Computed values

[HSE] 4H-carborundum, Si-site vanadium neighboring Si-site Sc, 4H polytype, charge -1, spin 1/2, on the quasi-cubic site of Si and the quasi-cubic site of Si, about C1 symmetry, nucleus: Si with 4 C at 1.83 to 1.90 Å, 3.15 Å from the atom with the most spin (remark: the isotropic part lacks core polarization): eigenvalue of A(²⁹Si) closest to zero = -22.7 MHz, middle principal silicon-29 HFC value by magnitude = -23.2 MHz, ²⁹Si principal hyperfine coupling constant of largest magnitude = -27.0 MHz